{"formula": "amorphous oxide with a metal composition of In:Ga:Zn = 3:2:1", "case": "O atom (neighbours Ga at 1.82 Å (which has 4 O), Ga at 1.83 Å (4 O), In at 2.11 Å (6 O)), quenched structure 4, no defects, broadening of 1 eV, energy axis shifted so the ZnO peak matches experiment", "xc": "LAK with a full core hole on r²SCAN geometries", "remark": "such values missed their lab check; a learned potential made the glass", "oxygen K-edge photoabsorption onset (defined by σ reaching 0.25 Mb) [eV]": 532.49, "centre of gravity of the oxygen K-edge X-ray absorption spectrum over 528–548 eV [eV]": 539.04, "oxygen K-edge absorption peak energy (1st of 3 peaks) [eV]": 534.3, "E_peak (O K-edge XAS, 2nd of 3 peaks) [eV]": 537.6, "oxygen K-edge NEXAFS peak position (3rd peak out of 3) [eV]": 546.8}
{"formula": "amorphous InGaZnO4 of low density (5.24 g/cm³)", "case": "mean spectrum of 8 random O atoms, defect-free, quenched sample 6, 1 eV broadening, energy scale calibrated to ZnO's measured peak", "xc": "LAK with a full core hole on r²SCAN geometries", "remark": "such values missed their lab check; a learned potential made the glass", "oxygen K-edge photoabsorption onset (defined by σ reaching 0.25 Mb) [eV]": 532.11, "centre of gravity of the oxygen K-edge X-ray absorption spectrum over 528–548 eV [eV]": 538.45, "oxygen K-edge absorption peak energy (1st of 2 peaks) [eV]": 534.4, "E_peak (O K-edge XAS, 2nd of 2 peaks) [eV]": 536.2}